oxygen interstitial in a-InGaZnO4, at a site where it rests at charge 0 as a peroxide ion, with O bonded to Ga at 2.04 Å, Zn at 2.16 Å, In at 2.27 Å, and O bonded to Ga at 2.06 Å, Ga at 2.15 Å, In at 2.42 Å by HSE06 hybrid DFT (remark: a learned potential made the glass; not checked against measurements, and a related check on crystals missed; a single hole may be bound too weakly; one site in one model) -> effective two-electron correlation energy (U_eff) -0.55 eV
CO on α-cristobalite SiO2(101) with 4.9 single silanols per nm², molecular adsorption, coverage 0.61 nm⁻² by r2SCAN+rVV10 -> Q_Bader(adsorbate), net 0.01 e, vacuum-level change caused by the adsorbate -0.14 eV
a free-standing (001) film of 3 cation layers cut from tetragonal (P42/nmc) HfO2, indexed on a 3.6 × 3.6 × 5.2 Å cell, bare, held to its symmetry by r2SCAN+rVV10 (remark: not checked against measurements; keeps its phase only while its symmetry is held) -> cation Bader charge averaged over cation layer 1 on both sides (layer 1 = outermost) 2.58 e, cation Bader charge averaged over cation layer 2 on both sides (layer 1 = outermost) 2.64 e
Cu_4 adsorbed on the (2×2) O(hcp)/Ru(0001) surface at 0.25 ML O coverage, putative global minimum, unreacted with the surface by DFT (PBEsol) (remark: the same calculation in r2SCAN+rVV10 missed its lab check; rests on an intact structure that is metastable against reacting with the surface) -> energy released per atom when isolated adatoms aggregate into the cluster (positive if exothermic) 0.33 eV, single-atom removal energy, referenced to an isolated adatom on the surface 0.46 eV, energy per atom relative to the bulk metal 0.59 eV, binding energy per atom relative to free atoms (positive = bound) 3.49 eV, fragmentation energy into adsorbed clusters of 2 and 2 atoms 0.80 eV
biaxially strained (−3.0%) clean Si(001)-(2×1), reaction Si2H6(g) → SiH3* + SiH3* (dissociative adsorption; the two halves go to facing atoms of two dimer rows) at whichever two nearby dimer atoms give the lowest path (bare Si and bare Si), lateral cell area of 2.22 nm² by RPBE//r2SCAN+rVV10 (remark: not checked against measurements) -> precursor-state adsorption energy before reaction (negative = bound) 0.11 eV, energy change from the separated reactants to the product, at the best site located -1.67 eV
a-Si3N4 with an areal density of 4.3 per nm² for NH2 and 4.3 per nm² for NH, bis(cyclopentadienyl)dimethylhafnium adsorbed on a full inhibitor layer of acetic acid (bound by AcOH + NH2* → C2H3O2* + NH3; 4.3 per nm²), less one molecule per cell,, slab cell with a surface area of 1.16 nm² by transition-state theory on HSE06-D3(BJ)//r2SCAN+rVV10 (remark: not checked against measurements; one patch of a glass that a learned potential made; the slab has a lower form; with estimated vibrations) -> activation energy for molecular desorption from the Arrhenius equation at 250 °C 0.83 eV, log10(k_des/s⁻¹) for molecular desorption at 150 °C 7.9, log10(k_des/s⁻¹) for molecular desorption at 250 °C 9.8, log10(k_des/s⁻¹) for molecular desorption at 350 °C 11.1
Si(OH)F2-OSiH3 + OH⁻ + N(CH3)4⁺ reaction (aqueous, Si-O cleavage, SiO2 cluster model), 3 additional explicit water molecules, 1 M preassociated etchant, associative pathway by ωB97M-V/SMD//B3LYP-D4 (remark: this method missed its lab check) -> electronic energy of the pre-reaction complex with respect to the separated reactants -110.2 kJ mol⁻¹, E_elec rel. to isolated reactants (TS1, Si-O formation, 2 × H transfer) -60.7 kJ mol⁻¹, ΔE_el(separated reactants → intermediate adduct) -140.9 kJ mol⁻¹, ΔE_elec of the Si–O bond-breaking transition state TS2 vs. separated reactants -79.7 kJ mol⁻¹, E_elec(PC) rel. to isolated reactants -109.9 kJ mol⁻¹